DFT results

With r2SCAN+rVV10, we obtain for a free-standing (100) film of 6 cation layers cut from monoclinic (P21/c) ZrO2 (with 2 HCl taken up on each face per 28 Å² cell) (remark: not checked against measurements) a cation-plane spacing d(1–2), numbered from the outermost plane, mean of top and bottom of 2.250 Å, a cation-plane spacing d(2–3), numbered from the outermost plane, mean of top and bottom of 2.800 Å and a cation-plane spacing d(3–4), numbered from the outermost plane, mean of top and bottom of 2.263 Å. With r2SCAN+rVV10, we obtain for a free-standing (111) film of 5 cation layers cut from polar orthorhombic (Pca21) Hf0.5Zr0.5O2 (polar axis c, Hf and Zr in alternate planes, 1×2 cell, with 3 × (OH⁻ added on the positive face and H⁺ added on the negative face) per 91 Å² cell) (remark: not checked against measurements) a separation of cation layers 1 and 2 (layer 1 at the face with positive polarization charge) of 2.919 Å, a separation of cation layers 2 and 3 (layer 1 at the face with positive polarization charge) of 2.913 Å, a separation of cation layers 3 and 4 (layer 1 at the face with positive polarization charge) of 2.938 Å and a separation of cation layers 4 and 5 (layer 1 at the face with positive polarization charge) of 2.939 Å.